Calculated properties

Crystal; Symmetry; Functional; Remark; Result
Ba₂SrTi₂SnO₉; Cmmm; mBJ; doubtful; electron effective mass 1.99 m₀
CuPt-ordered Ga₂PAs; R3m; PET-OMat-S+D3(BJ) (machine-learned potential); -; wavenumber of the lowest-lying optical phonon at the Brillouin zone centre (negative if imaginary) 62.46 cm^-1